Calculated properties

1. spinel CaY$_2$S$_4$: PBE mean electron effective mass 0.54 electron masses
2. GeSi$_4$C$_5$ in I$\bar{4}$m2: GFN1-xTB (tight binding) mean electron effective mass 0.42 electron masses
3. Sc2Ge2Te5 in P-3m1, -3% biaxial strain in the (0001) plane, other dimensions held: rVV10 mean electron effective mass 0.59 electron masses
4. Mo4S5Se3 in Cm, -2.4% biaxial strain in the (100) plane: vdW-DF2 (remark: doubtful) mean electron effective mass 0.77 electron masses
5. WMnO4 in P2/c, under biaxial strain of +4.5% in the (100) plane: r2SCAN+rVV10 (remark: doubtful) mean electron effective mass 2.40 electron masses
6. Bi$_2$Te$_2$Se, nanosheet: r²SCAN mean electron effective mass 0.11 electron masses
7. clinopyroxene MgGeO$_3$, [001] axis strained uniaxially by +1.5%: PBE mean electron effective mass 0.35 electron masses
8. WMgCd$_2$O$_6$ in I4/m: r²SCAN mean electron effective mass 0.34 electron masses
9. moissanite-6H (SiC): PBEsol mean electron effective mass 0.49 electron masses [measured: electron mass 0.61 m_e (6H)]
10. layered α-AlLiO$_2$: LDA mean electron effective mass 0.56 electron masses
11. rutile-type ZrO2 in P42/mnm: PBEsol (remark: doubtful) mean electron effective mass 0.78 electron masses
12. In$_2$Sc$_2$GaN$_5$ in R3m: PBE mean electron effective mass 0.19 electron masses
13. B4 MgO: r²SCAN mean electron effective mass 0.36 electron masses
14. ZnSnCdO$_3$ in P4mm: PBE+D3(BJ) (remark: doubtful: the gap is so narrow that the bands may be inverted) mean electron effective mass 0.33 electron masses
15. La$_2$O$_2$Se in P$\bar{3}$m1, +1% biaxial strain parallel to (10$\bar{1}$0): PBEsol (remark: doubtful) mean electron effective mass 0.84 electron masses
16. WMoS2Se2 in Pm, -1% biaxial strain in the (001) plane: rev-vdW-DF2 (remark: doubtful) mean electron effective mass 0.50 electron masses